Computed values

| Compound | Space group | Method | Result |
|---|---|---|---|
| As2 Co4 Mg1 | P42/mnm | r2SCAN | local magnetic moment on Co 1.36 μ_B |
| Hf3 N1 Pd1 | Cmcm | r2SCAN | hyperbolic spectral bandwidth Δ(ħω) 0.00 eV; average interband dielectric loss factor ε″ over the 800–2500 nm band 32 |
| Cr1 F2 In1 Se1 | P4/mmm | r2SCAN | position of the reflectivity dip 460 nm; R_min at the reflectivity dip 14 % |
| Pd6 Sn1 Ti1 | P4/mmm | r2SCAN | ε2^inter(3 eV) 18; ε2^inter(5 eV) 6.1 |
| Ni2 Sb2 Sc1 Zr1 | I-42d | r2SCAN | hyperbolic spectral bandwidth Δ(ħω) 0.00 eV; average interband dielectric loss factor ε″ over the 800–2500 nm band 1.6 |
| As3 Ca3 Rh2 | Cmcm | r2SCAN | 400–700 nm absorption cross section per volume of a sphere in water in the small-particle limit 22 μm²/μm³; 700–1350 nm absorption cross section per volume of a sphere in water in the small-particle limit 7.6 μm²/μm³ |
| I4 Mg1 Sr1 | P2/m | r²SCAN+rVV10 | occupation n_5p per I atom 5.7; occupied I 5p band center relative to the valence band maximum -1.38 eV |
| P1 Pd4 Sb3 Sr2 | P-4m2 | r2SCAN | average net Bader charge per Sr atom 1.44 e; average net Bader charge per Pd atom -0.57 e; average net Bader charge per Sb atom -0.03 e; average net Bader charge per P atom -0.50 e |
| Hf1 Pt1 Zr1 | Pnma | r2SCAN | unscreened intraband plasma energy 2.10 eV; minimum unscreened plasma energy over polarizations 1.56 eV; energy of the lowest plasmon mode 14.92 eV; solar absorptance of an opaque sample 48 %; daylight transmission at 10 nm thickness 27 %; hyperbolic spectral bandwidth Δ(ħω) 0.00 eV |
| Bi2 C1 La2 Y2 | I4/mmm | r²SCAN+rVV10 | DOS(EF) 0.76 per eV per atom |
| Ni3 Pt1 Zn4 | Pmmm | r2SCAN | unscreened intraband plasma energy 6.25 eV; minimum unscreened plasma energy over polarizations 5.36 eV; energy of the lowest plasmon mode 12.47 eV; plasmonic FOM (−Re ε/Im ε) at 633 nm 0.42; solar absorptance of an opaque sample 36 %; daylight transmission at 10 nm thickness 31 % |
| Cs3 I4 Re3 S4 | Fm-3m | r²SCAN+rVV10 | electron band mass 2.50 m₀ |